LDA (VWN) run on NaLiAg4Cl6 in Cmmm (remark: doubtful: it includes the strain energy of another functional's geometry) finished: energy of mixing ΔE_mix (reference states: NaAg₂Cl₃ and LiAg₂Cl₃, both in space group I4/mmm) = 1.087 meV/atom
r2SCAN+rVV10 run on Cs2CaCd2S4 in C2/m, neutral Cd vacancy, 36-atom cell, from the pure elements finished: E_f = 3.8 eV
DFT-r2SCAN run on Ti4WCo3 in P4/mmm finished: average volume per atom = 14 Å³/atom
MACE-MPA-0 (machine-learned potential) run on monoclinic PbO₂(001) surface in C2/m, no. 12, 8.4 Å film finished: surface formation energy = 0.7 J/m²